First-principles data

| Compound | Symmetry | Method | Lowest Γ-point phonon frequency excluding acoustic modes (imaginary reported as negative) [1/cm] |
|---|---|---|---|
| TlPbTeBr | R3m | DFT-PBEsol | 42.68 |